First-principles data

| compound | method | remark | volumetric mass density of the gate dielectric [g/cm³] | electronic dielectric constant of the gate insulator |
|---|---|---|---|---|
| 4H-SiC–Ta₀.₆Ge₀.₄O₂.₃ interface | r2SCAN | a learned potential made the glass | 5.587 | 3.335 |
| GaN–B₀.₆Al₀.₄O₁.₅ interface | r2SCAN | a learned potential made the glass | 2.106 | 2.210 |
| GaN–Zr₀.₉Sc₀.₁O₁.₉₅ interface | r2SCAN | a learned potential made the glass | 5.049 | 4.449 |
| GaN–Mg₀.₉B₀.₁O₁.₀₅ interface | r2SCAN | a learned potential made the glass | 2.822 | 2.796 |
| amorphous Sc0.6Ti0.4O1.7 on Ge | r2SCAN | a learned potential made the glass; this method failed its lab check | 3.516 | 4.293 |
| 4H-SiC–Lu₂Si₂O₇ interface | r2SCAN | a learned potential made the glass | 5.591 | 2.824 |
| amorphous Mg0.7Sc0.3O1.15 on 4H-SiC | r2SCAN | a learned potential made the glass | 3.198 | 3.325 |
| GaN–Ge₀.₉Si₀.₁O₁.₇₁N₀.₁₉ interface | r2SCAN | a learned potential made the glass | 3.584 | 2.746 |
| GaN–Si₀.₈Ta₀.₂O₂.₁ interface | r2SCAN | a learned potential made the glass | 3.264 | 2.460 |
| 3C-SiC–Si₀.₆Hf₀.₄O₂ interface | r2SCAN | a learned potential made the glass; this method failed its lab check | 4.301 | 2.578 |
| 4H-SiC–Ga₀.₈Mg₀.₂O₁.₀₂N₀.₂₅ interface | r2SCAN | a learned potential made the glass | 4.755 | 3.741 |
| single-layer WSe₂–SiO₁.₇₁N₀.₁₉ interface | r2SCAN | a learned potential made the glass; this method failed its lab check | 2.292 | 2.270 |